ordered Mg₀.₅Zn₀.₅Si₀.₅Ge₀.₅P₂ (space group I4̄, No. 82) / GGA-PBEsol / average electron effective mass 0.46 m_0
Al₂SnO₅ (space group Cmcm, No. 63), neutral tin monovacancy, 48-atom cell / DD-PBE0 / computed largest eigenvalue gap in the neighborhood of the Fermi level 3.828 eV / computed ε(lowest unoccupied) − ε(highest occupied) 3.828 eV / net spin magnetisation per cell 4 Bohr magnetons / max. atomic spin moment m_s 0.835 Bohr magnetons
NbPd₂Al₃ (101) surface (space group P4/mmm, No. 123), 14.1 Å film / HSE06 / computed bandgap 0.0 eV
LaRuIrP₂ (space group P4/nmm, No. 129) / PET-OMAD-S (machine-learned potential) / VRH shear modulus G 65.07 GPa / modulus of elasticity (Hill average) 171.3 GPa / stiffness matrix element C11 249.6 GPa / stiffness matrix element C12 148.7 GPa / stiffness matrix element C13 98.33 GPa / stiffness matrix element C33 221.1 GPa
Mn₂Ni₃Ge (space group R3̄m, No. 166), aluminum atom occupying a germanium lattice site, 1 in 4 / r²SCAN / electronic density of states near the Fermi level (within about 0.4 eV) 0.534 states/eV per atom / spin polarization near E_F -21.09 % / net spin magnetisation per cell 35.77 Bohr magnetons / max. atomic spin moment m_s 4.013 Bohr magnetons
Hf₄BiAsP₂ (112̄0) surface (space group P6̄m2, No. 187), 3.7 Å film / HISS / electronic density of states near the Fermi level (within about 0.2 eV) 0.347 states/eV per atom
Y4BiAs2Se (space group P2/m), Lu substituting for Y (next to 3 As, 2 Bi and 1 Se), 1 in 16 / r2SCAN+SOC (remark: doubtful: it includes the strain energy of another functional's geometry) / energy of substitution 0.4 eV
LaAg₃Sb₂ (space group P3̄m1, No. 164) / GGA-PBEsol / cell volume per atom 23 Å3/atom
Cr2B (space group Fddd), (010) surface, 7.3 Å film / HSE06 (remark: doubtful: it includes the strain energy of another functional's geometry) / surface formation energy 3.9 J/m²
ordered Ga₀.₃₇₅Al₀.₆₂₅As (space group Cm, No. 8) / r²SCAN / lattice parameter a 13.90 Å / b-axis length 8.026 Å / unit-cell edge length c 6.950 Å
Cs₂TlMnCl₆ (space group Fm3̄m, No. 225) / HSE12s / computed bandgap 0.0 eV
La3Ni4Si2 (space group C2/m), (010) surface, 4.0 Å film / HSE06 / vacuum work function 2.7 eV
Sr₂Hg₄In₂BiSb (space group Cm, No. 8) / GGA-PBEsol / formation energy -0.4 eV atom⁻¹
Mn₂Ga₃ (100) surface (space group P4/m, No. 83), 9.0 Å film / GGA-PBEsol / surface formation energy 1.5 J/m²
Pd₇Ni₅ (100) surface (space group C2/m, No. 12), 16.3 Å film / GGA-PBEsol / vacuum work function 5.1 eV
1T-TiTe2 (space group P-3m1), Bi substituting for Te, 1 in 18 / vdW-DF-cx / electronic density of states near the Fermi level (within about 0.4 eV) 0.535 states/eV per atom
Pd₅Cu₂Sb (100) surface (space group I4/mmm, No. 139), 4.0 Å film / HSE06 / computed bandgap 0.0 eV
SrCuTeO₆ (space group P312, No. 149), neutral oxygen monovacancy, 27-atom cell, from the pure elements / r2SCAN+D3(BJ)-ATM (remark: doubtful: it includes the strain energy of another functional's geometry) / formation enthalpy 0.1 eV
Nb5Te4 (space group I4/m), (110) surface, 21.8 Å film / SOGGA / computed bandgap 0.0 eV
Mn₄Ir₃PtSn₄ (space group P4̄3m, No. 215) / PET-OMat-S (machine-learned potential) (remark: not the ground state) / VRH shear modulus G 22.61 GPa / modulus of elasticity (Hill average) 63.40 GPa / highest Γ-point phonon frequency of the simulation cell 189.7 cm^-1 / ΔH_mix relative to MnPtSn (F4̄3m) and MnIrSn (F4̄3m) 3.295 meV atom⁻¹ / Voigt-Reuss-Hill Poisson ratio ν_VRH 0.402 / longitudinal wave velocity of the polycrystalline aggregate 3.645 km s⁻¹
Sc6PtP2Se3 (space group P-1) / r²SCAN / electronic density of states near the Fermi level (within about 0.4 eV) 0.481 states/eV per atom
ScRh₂Si₂ (space group I4/mmm, No. 139), platinum atom occupying a rhodium lattice site, 1 in 10 / GGA-PBEsol / electronic density of states near the Fermi level (within about 0.4 eV) 0.437 states/eV per atom
Pd6CuZn2 (space group Fmmm), (100) surface, 8.0 Å film / SOGGA (remark: doubtful) / electronic density of states near the Fermi level (within about 0.2 eV) 0.706 states/eV per atom
Sc₄Li₃AgSe₈ (space group I4̄, No. 82) / HSE06 / computed bandgap 1.6 eV